* surface reaction SiH2Cl2* → SiH2Cl* + Cl* on the Si-terminated IrSi(011) surface (axes b < a < c): harmonic transition-state theory on RPBE//rev-vdW-DF2 (remark: no saddle was found on the path; further bonds break past the saddle) log10 k_b (s⁻¹ per site, unit coverages) at 300 °C 0.3, common logarithm of the reaction probability per molecule striking the surface from the gas at 300 °C -5.3
* the reaction N2H4* + Cl* → NH2NH* + HCl* on Mo(110) precovered with 5.3 Cl per nm², 1.12 nm² cell: harmonic transition-state theory on rev-vdW-DF2 (remark: this method missed its lab check on clean surfaces' barriers; an adsorbed state may be short-lived; the layer rearranges into a higher form than its reference, and a lower one may exist) log10 k_b (s⁻¹ per site, unit coverages) at 300 °C 9.9
* the reaction SiH3OC(CH3)(CHC(CH3)(O))* → SiH2OC(CH3)(CHC(CH3)(O))* + H* on Ni/Si-terminated NiSi(111): harmonic transition-state theory on r2SCAN+rVV10//rev-vdW-DF2 (remark: the same calculation in rev-vdW-DF2 missed its lab check on barriers; the barrier may be too low, as DFT didn't follow the whole path) log10 k_b (s⁻¹ per site, unit coverages) at 300 °C 0.8, common logarithm of the reaction probability per molecule striking the surface from the gas at 300 °C 0.0
* reaction Br2* → 2 Br* on Mo/Si-terminated tetragonal MoSi2(110): harmonic transition-state theory on rev-vdW-DF2 (remark: this method missed its lab check on barriers; no saddle, as the path falls straight to the products; a reactant or product has no intact minimum) log10 k_b (s⁻¹ per site, unit coverages) at 300 °C 5.7
* the reaction HI* → H* + I* on Al/Ni-terminated NiAl(110) precovered with 10.7 O per nm², 0.94 nm² cell: harmonic transition-state theory on rev-vdW-DF2 (remark: this method missed its lab check on clean surfaces' barriers; the surface itself rearranges; the saddle is mainly another motion than the bond's breaking) log10 k_b (s⁻¹ per site, unit coverages) at 300 °C 0.9
* reaction Al(CH3CH(CH2)CH3)3I* + Cu* → Al(CH3CH(CH2)CH3)2I* + Cu(CH3CH(CH2)CH3)* on Al-terminated θ-CuAl2(001): harmonic transition-state theory on r2SCAN+rVV10//rev-vdW-DF2 (remark: the same calculation in rev-vdW-DF2 missed its lab check on barriers; the saddle is only one stage's, and another may be higher; DFT didn't follow the whole path; the saddle is mainly another motion than the bond's breaking) log10 k_b (s⁻¹ per site, unit coverages) at 300 °C 3.7
* loss of a C atom from CNH2* to the Si-terminated CoSi2(111) surface, leaving NH2* + C*: harmonic transition-state theory on rev-vdW-DF2 (remark: this method missed its lab check on barriers; the surface itself rearranges) log10 k_b (s⁻¹ per site, unit coverages) at 300 °C 3.0
* SiHF3* → SiHF2* + F* on the Si-terminated C54-TiSi2(111) surface: harmonic transition-state theory on rev-vdW-DF2 (remark: this method missed its lab check on barriers; a lower path, on which other bonds change too, may exist) log10 k_b (s⁻¹ per site, unit coverages) at 300 °C 3.2, common logarithm of the reaction probability per molecule striking the surface from the gas at 300 °C -11.4
* the reaction TiH(CH3)Cl2* + H* → Ti(CH3)Cl2* + H2* on Al-terminated γ-TiAl(110): harmonic transition-state theory on r2SCAN+rVV10//rev-vdW-DF2 (remark: the same calculation in rev-vdW-DF2 missed its lab check on barriers; the energy of spin polarization is rev-vdW-DF2's; the saddle is only one stage's, and another may be higher; DFT didn't follow the whole path; the slab's lower magnetic state isn't used) log10 k_b (s⁻¹ per site, unit coverages) at 300 °C 6.7
* the reaction Ti(NH3)F4* → Ti(NH3)F3* + F* on N/Ti-terminated TiN(100): harmonic transition-state theory on optB88-vdW//rev-vdW-DF2 (remark: the same calculation in rev-vdW-DF2 missed its lab check on barriers; a lower minimum than the products' lies just after the saddle) log10 k_b (s⁻¹ per site, unit coverages) at 300 °C 8.1
* splitting of surface-bound CH3CHC into surface-bound CH2CHC and one hydrogen adatom on the (001) face of beta-Mo2N terminated by molybdenum and nitrogen: harmonic transition-state theory on rev-vdW-DF2 (remark: this method missed its lab check on barriers; the program warned about an electronic state) log10 k_b (s⁻¹ per site, unit coverages) at 300 °C 5.3
* surface reaction Al(CH3)3* + RuCl4* ⟶ Al(CH3)3Cl* + RuCl3* on the Al-terminated RuAl(100) slab: harmonic transition-state theory on optB88-vdW//rev-vdW-DF2 (remark: the same calculation in rev-vdW-DF2 missed its lab check on barriers; an adsorbate has partly split; a bond is so stretched that an adsorbate may be little more than its pieces; close to its periodic image, so may depend on the cell's size; further bonds break past the saddle) log10 k_b (s⁻¹ per site, unit coverages) at 300 °C 4.6
* the reaction Al(CH3)3Cl* + Cu* → Al(CH3)2Cl* + Cu(CH3)* on Cu(111): harmonic transition-state theory on rev-vdW-DF2 (remark: this method missed its lab check on barriers; the saddle is only one stage's, and another may be higher; a lower minimum than the products' lies just after the saddle; DFT didn't follow the whole path) log10 k_b (s⁻¹ per site, unit coverages) at 300 °C 7.1
* BH2OC(CH3)(CHC(CH3)(O))(ads) → BHOC(CH3)(CHC(CH3)(O))(ads) + H(ads) on Rh(211): harmonic transition-state theory on r2SCAN+rVV10//rev-vdW-DF2 (remark: the same calculation in rev-vdW-DF2 missed its lab check on barriers; a bond is so stretched that an adsorbate may be little more than its pieces; the slab's lower magnetic state isn't used) log10 k_b (s⁻¹ per site, unit coverages) at 300 °C 7.4
* the reaction SiCH3* + H* → CH4* + Si* on Ni-terminated δ-Ni2Si(100) (axes b < a < c): harmonic transition-state theory on optB88-vdW//rev-vdW-DF2 (remark: the same calculation in rev-vdW-DF2 missed its lab check on barriers; the surface itself rearranges) log10 k_b (s⁻¹ per site, unit coverages) at 300 °C -5.1
* cleavage reaction N2H4(a) → 2 NH2(a) on the NH-covered Ir(111) facet (7.8 NH per square nanometre), slab cell with a surface area of 1.03 nm²: harmonic transition-state theory on RPBE//rev-vdW-DF2 (remark: the barrier may be too high, as the path starts above the reactants' lowest state; the layer rearranges into a higher form than its reference, and a lower one may exist) log10 k_b (s⁻¹ per site, unit coverages) at 300 °C -1.6
* SiClF3* → SiClF2* + F* on the Si-terminated NiSi2(111) surface: harmonic transition-state theory on RPBE//rev-vdW-DF2 log10 k_b (s⁻¹ per site, unit coverages) at 300 °C -2.9, common logarithm of the reaction probability per molecule striking the surface from the gas at 300 °C -16.1
* the reaction WOCl4* + SiCl3* → WOCl3* + SiCl4* on Si-terminated tetragonal WSi2(112): harmonic transition-state theory on RPBE//rev-vdW-DF2 (remark: the surface itself rearranges; a lower path, on which other bonds change too, may exist; the barrier may be far too high, as the path may not begin at the reactant's lowest pose; further bonds break past the saddle) log10 k_b (s⁻¹ per site, unit coverages) at 300 °C -10.0
* surface reaction CHCCH(a) → CHC(a) + CH(a) over Si-terminated PtSi(011) (axes b < a < c): harmonic transition-state theory on r2SCAN+rVV10//rev-vdW-DF2 (remark: the same calculation in rev-vdW-DF2 missed its lab check on barriers; the surface itself rearranges) log10 k_b (s⁻¹ per site, unit coverages) at 300 °C 1.4
* reaction CoH(tmeda)Cl* + H* → Co(tmeda)Cl* + H2* on Al/Co-terminated CoAl(110), tmeda: tetramethylethylenediamine: harmonic transition-state theory on rev-vdW-DF2 (remark: this method missed its lab check on barriers) log10 k_b (s⁻¹ per site, unit coverages) at 300 °C 7.1
* NbBr4* → NbBr3* + Br* on the Si-terminated NbSi2(10-12) surface: harmonic transition-state theory on optB88-vdW//rev-vdW-DF2 (remark: the same calculation in rev-vdW-DF2 missed its lab check on barriers; the surface itself rearranges) log10 k_b (s⁻¹ per site, unit coverages) at 300 °C 5.7
* reaction Al(CH3CH(CH2)CH3)2(CH3O)* → Al(CH3CH(CH2)CH3)2* + CH3O* on Al-terminated Al3Ta(110): harmonic transition-state theory on r2SCAN+rVV10//rev-vdW-DF2 (remark: the same calculation in rev-vdW-DF2 missed its lab check on barriers) log10 k_b (s⁻¹ per site, unit coverages) at 300 °C 10.1, common logarithm of the reaction probability per molecule striking the surface from the gas at 300 °C 0.0
* SiCl3OC(CH3)(CHC(CH3)(O))* → acac* + SiCl3* on Co/Si-terminated CoSi(100), acac: acetylacetonate: harmonic transition-state theory on rev-vdW-DF2 (remark: this method missed its lab check on barriers; only an estimate, as no saddle converged) log10 k_b (s⁻¹ per site, unit coverages) at 300 °C 1.8, common logarithm of the reaction probability per molecule striking the surface from the gas at 300 °C 0.0
* reaction Hf(N(CH3)2)3(NH2)* → Hf(N(CH3)2)2(NH2)* + N(CH3)2* on Hf/N-terminated HfN(100): harmonic transition-state theory on r2SCAN+rVV10//rev-vdW-DF2 (remark: the same calculation in rev-vdW-DF2 missed its lab check on barriers; the program warned about an electronic state) log10 k_b (s⁻¹ per site, unit coverages) at 300 °C 5.7
* cleavage reaction N2H4(a) → 2 NH2(a) on the NH-covered Ru(0001) facet (5.9 NH per square nanometre), slab cell with a surface area of 1.02 nm²: harmonic transition-state theory on optB88-vdW//rev-vdW-DF2 (remark: the same calculation in rev-vdW-DF2 missed its lab check on clean surfaces' barriers; the layer rearranges into a lower form than its reference) log10 k_b (s⁻¹ per site, unit coverages) at 300 °C -4.4
* Ta(CH2)(CH3)2Cl2(ads) → Ta(CH3)2Cl2(ads) + CH2(ads) on TaSi2(10-12) with Si termination: harmonic transition-state theory on r2SCAN+rVV10//rev-vdW-DF2 (remark: the same calculation in rev-vdW-DF2 missed its lab check on barriers; the surface itself rearranges; the barrier may be far too high, as the path may not begin at the reactant's lowest pose) log10 k_b (s⁻¹ per site, unit coverages) at 300 °C 0.4
* Si3H8(ads) → SiH3SiH2(ads) + SiH3(ads) on Mo5Si3(110) with Si termination: harmonic transition-state theory on rev-vdW-DF2 (remark: this method missed its lab check on barriers; it probably has a faster way to split; only an estimate, as no saddle converged; a reactant or product has no intact minimum) log10 k_b (s⁻¹ per site, unit coverages) at 300 °C -4.0
* step in which adsorbed Al(CH3)2 and adsorbed RhF6 react to give adsorbed Al(CH3)2F and adsorbed RhF5 on Al/Rh-terminated RhAl(110): harmonic transition-state theory on optB88-vdW//rev-vdW-DF2 (remark: the same calculation in rev-vdW-DF2 missed its lab check on barriers; only an estimate, as no saddle converged) log10 k_b (s⁻¹ per site, unit coverages) at 300 °C -24.9
* SiCl3OC(CH3)(CHC(CH3)(O))* → SiCl2OC(CH3)(CHC(CH3)(O))* + Cl* on the Si-terminated (011) surface of MnP-type RhSi (b < a < c): harmonic transition-state theory on optB88-vdW//rev-vdW-DF2 (remark: the same calculation in rev-vdW-DF2 missed its lab check on barriers) log10 k_b (s⁻¹ per site, unit coverages) at 300 °C -6.4, common logarithm of the reaction probability per molecule striking the surface from the gas at 300 °C 0.0